Calculated properties

- CrScH2 [Pmmm, #47]: DFT-r2SCAN density of states within about 0.2 eV of the Fermi level 0.287 states/eV per atom, mean Fermi velocity 3.621 10⁵ m/s, spin polarisation near the Fermi level -7.02 %, largest spin moment on one atom 2.865 μB
- MoTiN2 [P-3m1, #164], +0.5% biaxial strain in the (0001) plane: DFT-r2SCAN (remark: doubtful) density of states within about 0.2 eV of the Fermi level 0.306 states/eV per atom
- Ca2BiNbO6 [P4/mmm]: DFT-PBE (remark: doubtful) density of states within about 0.2 eV of the Fermi level 0.146 states/eV per atom
- V3Sb2Se3 [P-62m]: DFT-PBEsol density of states within about 0.2 eV of the Fermi level 0.771 states/eV per atom, spin polarisation near the Fermi level 52.80 %, largest spin moment on one atom 1.140 μB
- CdMg2CuO4 [Pm]: DFT-PBEsol density of states within about 0.2 eV of the Fermi level 0.375 states/eV per atom, spin polarisation near the Fermi level -91.46 %, largest spin moment on one atom 0.601 μB
- TaHfSiO6 [Imm2, #44]: DFT-r2SCAN density of states within about 0.2 eV of the Fermi level 0.119 states/eV per atom
- AlCu6Ge [Pmm2, #25]: optB88-vdW density of states within about 0.2 eV of the Fermi level 0.287 states/eV per atom
- Pt3Se2Te4 [C2/m, #12], C2/m order with 44% unlike pairs: r2SCAN+D3(BJ) density of states within about 0.2 eV of the Fermi level 0.294 states/eV per atom, energy relative to the Cm order -6.771 meV/atom